Computed values

We ran r2SCAN+rVV10//rev-vdW-DF2 on CH₃CHO adsorbed on Ru/Si-terminated CsCl-type RuSi(110) (remark: the same calculation in rev-vdW-DF2 missed its lab check on binding energies) and found that its adsorption free energy in the harmonic approximation at 200 °C and 10 Pa is 0.56 eV, its adsorption free energy in the harmonic approximation at 300 °C and 10 Pa is 0.83 eV and its adsorption free energy in the harmonic approximation at 400 °C and 10 Pa is 1.10 eV.